At the PBEsol on r2SCAN geometries level, Pd migration by the vacancy mechanism in RhSi (Pnma) (on Rh's site, paired with a vacancy of Rh, axes b < a < c, rich limits set by the pure elements or spontaneous vacancies, ignoring other compounds) (remark: the same calculation in r2SCAN missed its lab check; an upper bound; diffusion in real samples may be far faster) shows an activation energy of diffusion with equilibrium vacancies, Rh-rich of 5.74 eV and an activation energy of diffusion with equilibrium vacancies, Si-rich of 3.97 eV. At the PBEsol on r2SCAN geometries level, Nb migration by the vacancy mechanism in Ti2AlC (P63/mmc) (on Al's site, paired with a vacancy of Al) (remark: the same calculation in r2SCAN missed its lab check; an upper bound; diffusion in real samples may be far faster) shows an Ea for diffusion, equilibrium cv, vs. bulk Al of 3.58 eV. According to optB86b-vdW on r2SCAN geometries, vacancy-mediated gold diffusion in orthorhombic ZrSi2 (Cmcm) (on Si's site, paired with a vacancy of Si, axes c < a < b, rich limits set by the pure elements or spontaneous vacancies, ignoring other compounds) (remark: the same calculation in r2SCAN missed its lab check; diffusion in real samples may be far faster) has an activation energy of diffusion with equilibrium vacancies, Zr-rich of 1.48 eV and an activation energy of diffusion with equilibrium vacancies, Si-rich of 2.48 eV. At the PBEsol on r2SCAN geometries level, Cd migration by the vacancy mechanism in MoP (P-6m2) (on Mo's site, paired with a vacancy of Mo, rich limits set by the pure elements or spontaneous vacancies, ignoring other compounds) (remark: the same calculation in r2SCAN missed its lab check; a structure wasn't relaxed in its final electronic state; a saddle isn't fully relaxed; diffusion in real samples may be far faster) shows an activation energy of diffusion with equilibrium vacancies, Mo-rich of 6.21 eV and an activation energy of diffusion with equilibrium vacancies, P-rich of 4.68 eV.